Calculated properties

Task: estimate the r2SCAN-L result for a sheet of BiTeSe4 (P-1) (1 layer) (remark: doubtful: it includes the strain energy of another functional's geometry).
Answer: enthalpy of formation -0.03 eV atom⁻¹

Task: estimate the r²SCAN result for a Mn dopant on a Cu site (MnCu) in CuSbTe (Pnma, #62) (site fraction 1/8).
Answer: lattice constant a 12.98 Å, unit cell dimension b 4.403 Å, cell parameter along the c axis 6.091 Å, ⟨d⟩ from the doped site to its 4 NNs 2.699 Å and atomic volume change ΔΩ/Ω_0 2.142 %